Computed values

crystal, space group, case, method, remark, E_form [eV]
Ga3Y, "Pm-3m, no. 221", "neutral gallium vacancy defect (Vac_{Ga}), 32-atom supercell, Y-rich conditions", r2SCAN, -, 0.25
FeMgLiO3, "C2, no. 5", "neutral iron vacancy defect (Vac_{Fe}), 36-atom supercell, referenced to the pure elements", vdW-DF-cx, doubtful: it includes the strain energy of another functional's geometry, 2.25
GaPt5Mg, "P4/mmm, no. 123", "neutral magnesium vacancy defect (Vac_{Mg}), 28-atom supercell, referenced to the pure elements", PBEsol, -, 3.64
Nb10Si7, "P-31m, no. 162", "neutral niobium interstitial (Nb_{i}), 34-atom supercell, Nb-rich conditions", PET-OMat-S (machine-learned potential), -, 2.81
HfLa2O5, "Cmcm, no. 63", "neutral hafnium vacancy defect (Vac_{Hf}), 48-atom supercell, referenced to the pure elements", r²SCAN+D3(BJ), -, 17.94
Sn4Ge4SeTe7, "P1, no. 1", "neutral tin vacancy defect (Vac_{Sn}) (site 1 of 4), 32-atom supercell, referenced to the pure elements", PET-MAD-S 1.6 (machine-learned potential), -, 0.24
AlZnCuY3Mg3, "P-6, no. 174", "neutral aluminum-on-magnesium antisite defect (Al_{Mg}), 27-atom supercell, referenced to the pure elements", HSE06, doubtful: it includes the strain energy of another functional's geometry, -0.64
Al2Ni2RhIrTi2, "P-4m2, no. 115", "neutral aluminum vacancy defect (Vac_{Al}), 32-atom supercell, referenced to the pure elements", HSE06, doubtful: it includes the strain energy of another functional's geometry, 3.22
Cd4Se3Te, "Amm2, no. 38", "neutral selenium interstitial (Se_{i}), 32-atom supercell, referenced to the pure elements", r²SCAN+D4, doubtful: it includes the strain energy of another functional's geometry, 1.12
Zn3SSeTe, "Imm2, no. 44", "neutral sulfur vacancy defect (Vac_{S}), 30-atom supercell, referenced to the pure elements", LDA, doubtful: it includes the strain energy of another functional's geometry, 4.13
ZrHfO2Se2, "Pmm2, no. 25", "neutral zirconium-on-hafnium antisite defect (Zr_{Hf}), 24-atom supercell, referenced to the pure elements", PET-OMat-S (machine-learned potential), -, 0.10
Sc2AgGa, P4/mmm, "neutral Ga vacancy, 32-atom cell, from the pure elements", HSE06, doubtful: it includes the strain energy of another functional's geometry, 1.94